{"compound": "bixbyite In2O3", "space_group": "Ia-3", "system": "vacancy of In next to a vacancy of O, charge 0, spin 1/2, on the In site with 6 O at a mean 2.19 Å, about C1 symmetry, nucleus: In with 6 O at 2.13 to 2.25 Å, 2.25 Å from the atom with the most spin", "method": "HSE06 hybrid DFT", "remark": "this charge is never the stable one; the sign means little, as η is near 1", "e²Qq/h of ¹¹⁵In [MHz]": 174, "asymmetry parameter η": 0.99}
{"compound": "InGaZnO4", "space_group": "P2/m", "system": "W on In's site next to a vacancy of In, Ga and Zn ordered in rows, charge +2, spin 1, on the In site with 6 O at a mean 2.19 Å and the In site with 6 O at a mean 2.19 Å, about C2 symmetry, nucleus: In with 6 O at 2.11 to 2.22 Å, 2.22 Å from the atom with the most spin, mean of 2 alike", "method": "HSE06 hybrid DFT", "e²Qq/h of ¹¹⁵In [MHz]": 155, "asymmetry parameter η": 0.37, "net spin within the atom's Voronoi cell [electrons]": -0.005, "atomic s spin population ρs (PAW sphere) [electrons]": -0.004, "p-projected spin magnetization within the atom's PAW sphere [electrons]": -0.005}